Simulation summary

Compound	Space group	Functional	Result
Ta₃V₈Al	#156	r2SCAN	interband contribution to ε2 at 3 eV 22; interband contribution to ε2 at 5 eV 12
YSbTe	#139	r2SCAN+rVV10	interband contribution to ε2 at 3 eV 12; interband contribution to ε2 at 5 eV 11
LaCu₂Si	#194	r2SCAN	interband contribution to ε2 at 0.5 eV 32; interband contribution to ε2 at 0.75 eV 20; interband contribution to ε2 at 1 eV 34; interband contribution to ε2 at 1.25 eV 29; interband contribution to ε2 at 1.5 eV 20; interband contribution to ε2 at 2 eV 14
Sc₅S₇	#12	r2SCAN	interband contribution to ε2 at 3 eV 5.3; interband contribution to ε2 at 5 eV 9.4
La₃Mg₄	#139	r2SCAN	interband contribution to ε2 at 3 eV 7.7; interband contribution to ε2 at 5 eV 3.0
ScMnRuSi₂	#119	r2SCAN	interband contribution to ε2 at 0.5 eV 22; interband contribution to ε2 at 0.75 eV 20; interband contribution to ε2 at 1 eV 24; interband contribution to ε2 at 1.25 eV 32; interband contribution to ε2 at 1.5 eV 26; interband contribution to ε2 at 2 eV 21
PdAu2Bi	P4/mmm	r2SCAN	interband contribution to ε2 at 0.5 eV 28; interband contribution to ε2 at 0.75 eV 30; interband contribution to ε2 at 1 eV 33; interband contribution to ε2 at 1.25 eV 34; interband contribution to ε2 at 1.5 eV 29; interband contribution to ε2 at 2 eV 21
La4Pd3Ge	Pmm2	r2SCAN	interband contribution to ε2 at 0.5 eV 39; interband contribution to ε2 at 0.75 eV 33; interband contribution to ε2 at 1 eV 29; interband contribution to ε2 at 1.25 eV 26; interband contribution to ε2 at 1.5 eV 25; interband contribution to ε2 at 2 eV 16
Nb₆RhZn	#139	r2SCAN	interband contribution to ε2 at 3 eV 17; interband contribution to ε2 at 5 eV 13
ThAsS	#129	r2SCAN	interband contribution to ε2 at 0.5 eV 17; interband contribution to ε2 at 0.75 eV 4.2; interband contribution to ε2 at 1 eV 4.3; interband contribution to ε2 at 1.25 eV 7.0; interband contribution to ε2 at 1.5 eV 6.2; interband contribution to ε2 at 2 eV 4.8
BaPdAl₂	#63	r2SCAN	interband contribution to ε2 at 0.5 eV 50; interband contribution to ε2 at 0.75 eV 45; interband contribution to ε2 at 1 eV 31; interband contribution to ε2 at 1.25 eV 18; interband contribution to ε2 at 1.5 eV 12; interband contribution to ε2 at 2 eV 8.9
CaNiSi	#14	r2SCAN	interband contribution to ε2 at 3 eV 9.1; interband contribution to ε2 at 5 eV 5.9